We ran PBEsol on randomly placed P atoms on Si sites in NiSi (Pnma) (6.2 per 100 lattice sites, or 12% of the Si sites) and found that its density is 6.13 g/cm³ and its volume change from the perfect crystal with as many sites (uncertain by 0.5 points or more) is -0.3 %.
When non-crystalline Cu₈₀Si₂₀ (melt-quenched) is calculated with PBEsol (remark: a learned potential made the glass), the density is 7.91 g/cm³.
When solid Al2(C9H10NO)2(Me)4 (C9H10NO has SMILES [O-]C1CCCc2cccnc21) (molecular crystal, space group C2, 1 formula unit per primitive cell, an ordered model of a disordered crystal) is calculated with rev-vdW-DF2, the density is 1.267 g/cm³ and the lattice constant along the unique axis is 8.070 Å.
We ran rev-vdW-DF2 on solid Pt(C8H5F3NO)2 (C8H5F3NO has SMILES [O-]C(=Cc1ccccn1)C(F)(F)F) (molecular crystal, space group P-1, 2 formula units per primitive cell) and found that its density is 2.407 g/cm³.
When randomly distributed O interstitials in Cu (Fm3̄m) (2.9 per 100 lattice sites) is calculated with PBEsol, the density is 9.11 g/cm³ and the volume change from the perfect crystal with as many sites (uncertain by 0.5 points or more) is 3.1 %.
When solid Ta(C9H20N3)(NMe2)4 (C9H20N3 has SMILES CCN=C([N-]C(C)(C)C)N(C)C) (molecular crystal, space group P21/c, 4 formula units per primitive cell) is calculated with rev-vdW-DF2, the density is 1.523 g/cm³, the lattice constant along the unique axis is 14.410 Å and the lowest optical phonon wavenumber at Γ is 18 cm-1.
We ran PBEsol on randomly placed C atoms on N sites in HfN (Fm-3m) (5.8 per 100 lattice sites, or 12% of the N sites) and found that its density is 14.0 g/cm³ and its volume change from the perfect crystal with as many sites (uncertain by 0.5 points or more) is 1.0 %.
We ran r²SCAN+rVV10 on tetragonal (P42/nmc) ZrO₂:Y with Y at a cation-site fraction of 12.5% and compensating V_O at an O-site fraction of 3.12% (stress-free, one quasi-random Zr28Y4O62 cell) and found that its density is 5.980 g/cm³ and its effective polar phonon frequency is 243 cm-1.